Computed values

1. MoCl* → Mo* + Cl* on Si-precovered Mo(321) (16.2 Si/nm²), 1.11 nm² cell: harmonic transition-state theory on r2SCAN+rVV10//rev-vdW-DF2 (remark: the same calculation in rev-vdW-DF2 missed its lab check on clean surfaces' barriers; the surface itself rearranges) log10 of the rate constant of the forward reaction in s⁻¹ at 200 °C 4.6, log10 of the rate constant of the forward reaction in s⁻¹ at 300 °C 5.9, log10 of the rate constant of the forward reaction in s⁻¹ at 400 °C 6.9
2. CH2C(CH)NH2* → CH2C(C)NH2* + H* on the Mo/N-terminated β-Mo2N(001) surface: harmonic transition-state theory on r2SCAN+rVV10//rev-vdW-DF2 (remark: the same calculation in rev-vdW-DF2 missed its lab check on barriers; the program warned about an electronic state) log10 of the rate constant of the forward reaction in s⁻¹ at 200 °C 10.4, log10 of the rate constant of the forward reaction in s⁻¹ at 300 °C 10.9, log10 of the rate constant of the forward reaction in s⁻¹ at 400 °C 11.2, log10 of the reverse rate constant in s⁻¹ at 300 °C, per site at unit coverages 9.3
3. surface reaction CH2_ads → CH_ads + H_ads on NiSi(010) terminated by both Ni and Si atoms (axis convention b < a < c): harmonic transition-state theory on optB88-vdW//rev-vdW-DF2 (remark: the same calculation in rev-vdW-DF2 missed its lab check on barriers) log10 of the rate constant of the forward reaction in s⁻¹ at 200 °C 4.6, log10 of the rate constant of the forward reaction in s⁻¹ at 300 °C 6.1, log10 of the rate constant of the forward reaction in s⁻¹ at 400 °C 7.1, log10 of the reverse rate constant in s⁻¹ at 300 °C, per site at unit coverages 7.2
4. surface dissociation step Rh(CH2CHCH2)* + * → Rh(CH2CHCH)* + H* on Al/Rh-terminated RhAl(110): harmonic transition-state theory on r2SCAN+rVV10//rev-vdW-DF2 (remark: the same calculation in rev-vdW-DF2 missed its lab check on barriers) log10 of the rate constant of the forward reaction in s⁻¹ at 200 °C 6.8, log10 of the rate constant of the forward reaction in s⁻¹ at 300 °C 7.8, log10 of the rate constant of the forward reaction in s⁻¹ at 400 °C 8.5, log10 of the reverse rate constant in s⁻¹ at 300 °C, per site at unit coverages 7.9